Calculated properties

## adsorbate-free W (110) facet, surface W atom (bonded to 10 W, and to C of the adsorbate; level with the adsorbate-free surface's top heavy atom; one of 2 alike) beside reacted GaMe3 (split into CH3Ga (on W) and 2 × CH3 (on W)), coverage 0.88 per nm²
r²SCAN+rVV10 results
remark: other products may be lower
minimum W–W bond length: 2.68 Å
maximum W–W bond length: 3.18 Å
W(surface)-C(adsorbate) bond distance: 2.27 Å